Task: estimate the r²SCAN+rVV10//rev-vdW-DF2 result for the reaction SiH2Cl2* → SiH2Cl* + Cl* on Ni-terminated δ-Ni2Si(100) (axes b < a < c) precovered with 13.4 Si per nm² (1.05 nm² cell) (remark: the same calculation in rev-vdW-DF2 missed its lab check on clean surfaces' barriers; the surface itself rearranges).
Answer: activation barrier relative to the adsorbed reactant 0.34 eV, transition-state energy relative to the separately adsorbed products 2.20 eV and ETS − E(gas-phase reactant) -0.10 eV